DFT (r2SCAN) gives Cd4S2SeTe [I-4] a ΔHf of -0.73 eV per atom.
hybrid DFT (HSE06) gives CrTiSi3C5 [P3m1] (+1% biaxial strain in the (0001) plane, other dimensions held) a computed bandgap energy of 0.87 eV.
SCAN predicts that InB3N4 [P-43m] (-1% biaxial strain in the (111) plane) has a strain energy per atom of 2.833 meV/atom and a mean in-plane stress σ∥ (positive = tensile) of -5.366 GPa.
DFT (r2SCAN) predicts that La3AsP [C2/m] has a mean atomic volume of 33.2 Å³/atom.
hybrid DFT (HSE06) predicts that Cu2AgAu [P2/m] (at the lattice parameters of Pd2AgAu) has a density of electronic states g(E) within roughly 0.2 eV on either side of the Fermi level of 0.241 states/eV per atom and an average band velocity magnitude at EF of 11.87 10⁵ m/s.
hybrid DFT (HSE06) predicts that ZnIn3AsTe4 [P1] has a unit cell dimension a of 6.203 Å, a length of lattice vector b of 7.573 Å, a lattice constant c of 7.597 Å, a mass per unit volume of 5.555 g/cm³ and a nearest-neighbor distance averaged over all atoms of 2.640 Å.
DFT (r2SCAN) gives K5PS [P4/mmm] a mean atomic volume of 32.1 Å³/atom.
r2SCAN+rVV10 gives CdGePAs [I212121] a mean atomic volume of 23.5 Å³/atom.
DFT (LDA) gives SnB2TiS6 [R-3] (biaxially strained by +0.5% in the (0001) plane) a frequency of the lowest Γ-point optical mode (negative values denote imaginary frequencies) of 48.39 cm-1.
hybrid DFT (HSE06) gives Ba2CuSi [R3m] a ΔHf of -0.32 eV per atom.
hybrid DFT (HSE06) gives monoclinic indium orthotantalate (biaxially strained by +0.5% in the (001) plane) a computed bandgap energy of 5.30 eV.
DFT-PBEsol predicts that Al4P3As [P3m1] has a hole effective mass (harmonic mean over directions) of 0.363 m_0, a VRH shear modulus G of 42.46 GPa, an isotropic Young's modulus in the Voigt–Reuss–Hill (VRH) scheme of 108.8 GPa, an elastic stiffness constant C11 of 146.1 GPa and an elastic stiffness constant C12 of 58.26 GPa.
DFT (r2SCAN) predicts that Cu2Te2S [C2/m] (at the lattice parameters of Ag2Te2S) has a computed bandgap energy of 0.00 eV.
MACE-MPA-0 (machine-learned potential) predicts that Ga2BAlN3As [Pm] (remark: doubtful: the cell and its end members may not have kept one structure) has a ΔH_mix relative to Ga3AlN3As (Pm) and B3AlN3As (Pm) of -24.15 meV/atom.
hybrid DFT (HSE06) gives WMoAl10 [P312] a ΔHf of -0.23 eV per atom.
rVV10 predicts that niobium(IV) sulfide [R-3m] (under 1 GPa) has a frequency of the lowest Γ-point optical mode (negative values denote imaginary frequencies) of 206.7 cm-1.